First-principles data

amorphous indium zinc oxide with an atomic In:Zn ratio of 1:1, O atom (neighbours Zn at 2.06 Å (which has 4 O), Zn at 2.15 Å (5 O), In at 2.18 Å (6 O), In at 2.28 Å (5 O); 2.84 Å from the defect) at an O vacancy (charge +1; the missing O was bonded to 2 In and 1 Zn; nearest metals In at 1.9 Å, In at 2.0 Å, Zn at 2.1 Å, Zn at 3.4 Å and Zn at 3.4 Å)
functional: LAK on r²SCAN geometries
remark: not checked against measurements; a learned potential made the glass; it may ionize in a larger cell; this form is never the stable one in HSE06
¹⁷O Fermi contact term: -77.0 MHz
¹⁷O hyperfine principal value (smallest in magnitude): -64.0 MHz
oxygen-17 principal hyperfine parameter A of intermediate magnitude: -65.0 MHz
¹⁷O hyperfine principal value (largest in magnitude): -101 MHz

amorphous InGaZnO4 of low density (4.75 g/cm³), Ga atom (bonded to 4 O; 3.64 Å from the defect) at an O vacancy holding two H (charge +2; as one H on metal and a hydroxyl; the missing O was bonded to 2 In and 1 Zn; nearest metals In at 2.0 Å, Zn at 2.5 Å, Zn at 2.8 Å, Zn at 3.7 Å and Ga at 4.0 Å)
functional: r2SCAN
remark: not checked against measurements; a learned potential made the glass; includes a lasting rearrangement of the glass; without the cell's charged background, about 0.2 eV higher per unit of positive charge; with the core hole its sign may differ
initial-state contribution to the Ga 1s binding energy shift from the average over Ga atoms in the defect-free film: 0.47 eV
Ga 1s BE shift (initial state only, same atom, defective minus pristine): 0.08 eV

CH₃CH₂CH₂C on Si-terminated HfSi(210) (b < c < a setting)
functional: RPBE//rev-vdW-DF2
remark: the same calculation in rev-vdW-DF2 missed its lab check
reaction energy of formation from gaseous CH₄ and gaseous H₂: 4.00 eV

fcc Ag, Pd_Ag center
functional: PBEsol
remark: this method missed its lab check
Ω_rel: -2.7 Å^3
strain derivative of the formation energy under tensile biaxial strain in the (111) plane: 23 meV/%
dE_f/dε (uniaxial stress ∥ [100], tensile ε > 0): 3 meV/%